{"compound": "CdMg3Te4", "space_group": "P-43m, cubic", "system": "interstitial silicon (Si_i), an ordered alloy", "method": "DD-RSH-CAM", "distance from the Si atom to its nearest neighbour, Te (charge +2) [Å]": 2.89, "distance from the Si atom to its nearest neighbour, Cd (charge +1) [Å]": 2.66, "distance from the Si atom to its nearest neighbour, Cd (charge 0) [Å]": 2.49, "distance from the Si atom to its nearest neighbour, Cd (charge -1) [Å]": 2.51, "distance from the Si atom to its nearest neighbour, Cd (charge -2) [Å]": 2.49}